Compound & Space group & System & Functional & Remark & Result \\
\hline
InGaSe$_{2}$ (indium gallium selenide) & P$\bar{6}$m2 & lead at the indium position (Pb$_\text{In}$), 1 out of 8 & PBE+D3(BJ) & - & lattice parameter a 3.919 Å; c-axis lattice parameter 16.32 Å; avg. dopant–NN distance (4 neighbors) 2.828 Å; relative change in mean atomic volume 1.359 % \\
MgSnSSe (11$\bar{2}$0) surface & R3m & d$_{slab}$ = 5.9 Å & HSEsol & - & theoretical bandgap energy 2.26 eV \\
Al3As2Sb & P3m1 & - & SCAN & - & theoretical largest energy gap near the Fermi level 0.954 eV; theoretical highest occupied to lowest unoccupied eigenvalue gap 0.954 eV \\
Cr$_{2}$Si$_{2}$TeS$_{5}$ & - & two-dimensional (2D) nanosheet & LDA & not the ground state; doubtful: it includes the strain energy of another functional's geometry & mixing energy relative to isostructural CrSiTe$_{3}$ and CrSiS$_{3}$ sheets 16.16 meV/atom \\
W$_{2}$Ga$_{5}$ intermetallic & - & film with its surfaces parallel to the (100) planes, approximately 14 Å thick, with Si on the outermost Ga sites & GGA-PBEsol & - & mean NN distance 2.599 Å; thickness t measured between outermost atomic centres 12.72 Å; minimum distance d$_{min}$ from a substitution site to any atom in the rest of the slab 2.447 Å \\
Y$_{2}$Sc$_{2}$Si$_{3}$ (yttrium scandium silicide) & P$\bar{6}$m2 & (11$\bar{2}$0) surface, d$_{slab}$ = 11.8 Å & GGA-PBEsol & - & specific surface energy 1.12 J/m2 \\
Co$_{2}$AlGa intermetallic & P4/mmm & - & GGA-PBE & - & mass density 7.569 g/cm3; mean NN distance 2.482 Å; mean Ga–neighbor distance (8 nearest neighbors) 2.482 Å; mean Al–neighbor distance (8 nearest neighbors) 2.482 Å \\
Ba$_{2}$Sr$_{4}$PbSnO$_{2}$ & P$\bar{4}$m2 & - & LDA & - & mixing energy relative to Sr$_{6}$PbSnO$_{2}$ and Ba$_{6}$PbSnO$_{2}$ in the P4/mmm structure 25.20 meV/atom \\